Simulation summary

Crystal	Space group	Method	Remark	Result
strontium metavanadate	P3̄1m, no. 162	DFT (LDA)	doubtful: it includes the strain energy of another functional's geometry	enthalpy of formation -2.85 eV atom⁻¹
TaTi₇N₄	P3m1, no. 156	rev-vdW-DF2	-	D(E) averaged from about 0.4 eV below to about 0.4 eV above EF 0.714 states/eV per atom